* tin sesquiselenide (space group #164): rev-vdW-DF2 ρ_calc 5.98 g/cc, energy relative to competing phases 0 meV per atom, DOS at the Fermi level 0.40 per eV per atom
* Fe2La2Se5 (space group #36), (010) facet: r2SCAN meta-GGA valence band maximum below the vacuum level 5.12 eV
* B1 yttrium nitride: r2SCAN meta-GGA electronic contribution to the dielectric constant from r2SCAN 9.58
* Ba2NdO6Sb (space group #148): HSE06 hybrid DFT (remark: 4f levels left out) computed minimum direct band gap 5.81 eV, computed Eg^SOC 5.73 eV